DFT results

| Formula | Symmetry | Case | Functional | Remark | Result |
|---|---|---|---|---|---|
| RuHF4(a) → RuF4(a) + H(a) on the Al-terminated (100) face of RuAl | - | - | rev-vdW-DF2 | this method puts whole depositions too far uphill | ΔE of reaction with adsorbates at infinite separation -0.23 eV |
| isolated system of one neutral palladium atom and one neutral lutetium atom | - | energies in the center-of-mass system, collision at zero impact parameter, lowest state found | scalar-relativistic CCSD(T) | not checked against measurements | distance of closest approach at 1 eV 1.793 Å; distance of closest approach at 3 eV 1.725 Å; distance of closest approach at 10 eV 1.585 Å; distance of closest approach at 30 eV 1.399 Å; distance of closest approach at 100 eV 1.158 Å; distance of closest approach at 300 eV 0.939 Å |
| a-InGaZnO4 (cooling rate 270 K/ps) | - | O atom (bonded to 1 Ga and 2 Zn; 2.77 Å from the defect) at an O vacancy (charge +2; the missing O was bonded to 1 In, 1 Ga and 1 Zn; nearest metals Zn at 2.0 Å, In at 2.3 Å, Ga at 2.5 Å, Zn at 3.1 Å and In at 3.3 Å) | LAK on r2SCAN geometries | such values missed their lab check; a learned potential made the glass | nuclear quadrupole coupling constant C_Q of ¹⁷O 4.33 MHz |
| amorphous In-Ga-Zn oxide (In:Ga:Zn = 4:1:1) | - | H atom (neighbours In at 1.81 Å (which has 4 O), In at 2.02 Å (5 O), In at 2.40 Å (5 O); nearest O at 2.42 and 2.56 Å) at interstitial H (charge -1; as H on metal; nearest metals In at 1.8 Å, In at 2.0 Å, In at 2.4 Å, In at 3.2 Å and In at 3.6 Å) | HSE06 on r2SCAN geometries | such values missed their lab check, which had only other elements; a learned potential made the glass; the structure isn't a minimum in HSE06; usually not the lowest form at this charge; includes a lasting rearrangement of the glass | ²H QCC (C_Q) 0.066 MHz; asymmetry parameter η of the electric field gradient tensor 0.33 |
| SiO2 | - | recoiling O atom, α-quartz structure, bonded to 2 Si, 180-atom cell at 0 K, kicked about 3° off [11-20], 22° from pointing at a bonded neighbour, on a line that passes 0.3 Å from the O atom 4.9 Å ahead, one trajectory after a recoil of 39.1 eV | r2SCAN molecular dynamics | - | potential energy relative to the perfect crystal at 314.23 fs 17.22 eV; potential energy relative to the perfect crystal at 468.65 fs 14.22 eV |
| HfZrO4 | Pc | vacancy of Hf next to a vacancy of O, polar orthorhombic phase, Hf and Zr in alternate (001) planes, charge -3, spin 1/2, on the O site with 2 Hf and 1 Zr at a mean 2.11 Å, about C1 symmetry, nucleus: O with 1 Hf at 1.94 Å and 1 Zr at 1.99 Å, 3.07 Å from the atom with the most spin | DD-PBE0 on HSE06 geometries | - | isotropic hyperfine parameter a for ¹⁷O -9.34 MHz; uniaxial hyperfine constant b of the oxygen-17 nucleus (A∥ = a + 2b) -1.37 MHz; electric quadrupole interaction constant eQV_zz/h of O-17 -0.88 MHz; net unpaired spin inside the atomic Voronoi polyhedron 0.036 electrons |
| the reaction Al(Me-amd)I2* → Al(Me-amd)I* + I* on Al/Ni-terminated NiAl(110) | - | Me-amd: N,N'-dimethylacetamidinate | r2SCAN+rVV10//rev-vdW-DF2 | this method puts whole depositions too far uphill | ΔE of reaction with adsorbates at infinite separation -0.48 eV |
| a regular O atom near the interface of amorphous SiO2 on amorphous InGaZnO4 (model 2) | - | 5.7 Å into the amorphous SiO2 from interface 1, total charge +1, reaction: O-H → H on another O, sought towards the channel's middle | HSE06 | one path at one site in one model; may include a change elsewhere in the stack; not checked against measurements | barrier for the forward reaction 1.03 eV; back-reaction barrier, Eb,rev 1.20 eV; ΔE = E_final − E_initial -0.17 eV |